Computed values

| formula | symmetry | theory | VB1–VB2 splitting in the spin channel of the VBM [eV] | absolute energy difference between the majority- and minority-spin VBMs [eV] |
|---|---|---|---|---|
| Tl2CeTmSe4 | P2/m | r²SCAN+rVV10 | 0.54 | 0.53 |